Computed values

AmOS (space group Cmce) / r²SCAN shifted to the HSE06 gap / static index of refraction (electronic only) 2.61 / ε∞ 6.84 / index of refraction n for 589 nm light 3.56 / long-wavelength Δn 0.146 / Δn(589 nm) 0.357 / direct absorption edge (α = 1 μm⁻¹) 2.12 eV
Y₃Rh₂Ge₃ (space group #63) / DFT-r2SCAN / Y 4d electron count per atom (filled states) 2.0 / barycentre of the filled part of the Y 4d band referenced to the Fermi energy -2.38 eV / Rh 4d electron count per atom (filled states) 8.4 / barycentre of the filled part of the Rh 4d band referenced to the Fermi energy -2.57 eV / Ge 4s electron count per atom (filled states) 1.3 / barycentre of the filled part of the Ge 4s band referenced to the Fermi energy -8.88 eV
BaBiF₅ (space group #15) / DFT-r2SCAN / bandgap pressure coefficient αP 18.0 meV/GPa / calculated V(dE_g/dV) -1.26 eV / calculated V(∂Eg^dir/∂V) -1.25 eV / incompressibility K 69.7 GPa
Li₂MgBr₄ (space group #65) / DFT-r2SCAN / mean Bader atomic volume of lithium 4.0 Å³ / mean Bader atomic volume of magnesium 5.9 Å³ / mean Bader atomic volume of bromine 37.8 Å³
C₆H₁₈O₆OsP₃S₆ (space group #15) / r²SCAN+rVV10 / magnetisation μ0M 0.025 T
C6H4Cu2N2S2 (space group Ama2) / r²SCAN+rVV10 / Cu 3d electron count per atom (filled states) 9.7 / DOS-weighted average of E − E_VBM over occupied Cu 3d states -1.88 eV / C 2p electron count per atom (filled states) 2.5 / DOS-weighted average of E − E_VBM over occupied C 2p states -6.16 eV / N 2p electron count per atom (filled states) 3.5 / DOS-weighted average of E − E_VBM over occupied N 2p states -5.68 eV
Sr₂Pt₃O₈ (space group #12) / DFT-r2SCAN / 44 component of the elastic stiffness tensor in Voigt notation 45.6 GPa / 55 component of the elastic stiffness tensor in Voigt notation 47.8 GPa / 66 component of the elastic stiffness tensor in Voigt notation 21.5 GPa / 15 component of the elastic stiffness tensor in Voigt notation -6.7 GPa / 25 component of the elastic stiffness tensor in Voigt notation -7.8 GPa / 35 component of the elastic stiffness tensor in Voigt notation -8.5 GPa
Pd2CuP (space group Pnma) / DFT-r2SCAN / nearest-neighbour Cu–P distance 2.32 Å / nearest-neighbour Pd–P distance 2.40 Å
Li₄PbPdO₆ (space group #5) / DFT-r2SCAN / ΔHf -1.52 eV per atom
Ca₆Cr₂N₆H (space group #148) / DFT-r2SCAN / ΔHf -1.09 eV per atom
CaGa₃Al₄ (space group #123) / DFT-r2SCAN / EFG Vzz (Ca) 0.39 ×10²¹ V/m² / ηQ(Ca) 0.00 / unsigned quadrupole coupling constant (QCC) of Ca 0.380 MHz / highest nuclear quadrupole resonance frequency of calcium 0.081 MHz / EFG Vzz (Al) -1.17 ×10²¹ V/m² / ηQ(Al) 0.52
Mn₃SnN antiperovskite / DFT-r2SCAN / abs(m_spin) on Mn (SOC) 3.17 μB
Fr₂NaCoF₆ (space group #12) / r²SCAN+U / EFG Vzz (Na) -0.27 ×10²¹ V/m² / ηQ(Na) 0.30 / unsigned quadrupole coupling constant (QCC) of Na 0.678 MHz / highest nuclear quadrupole resonance frequency of sodium 0.344 MHz
CrCm₆Ge₂S₁₄ (space group #1) / DFT-r2SCAN / net magnetic moment 0.00 μB per formula unit
Hf₃Ni₄As₄ (space group #121) / DFT-r2SCAN / Pugh's ratio B/G 1.88 / speed of sound (longitudinal) 4.94 km/s / S-wave velocity VS 2.75 km/s / mean sound speed 3.07 km/s / θD 354 K / lower limit of lattice thermal conductivity 0.87 W/mK
CaLa₂As₃ (space group #164) / r²SCAN+rVV10 / ΔHf -1.54 eV per atom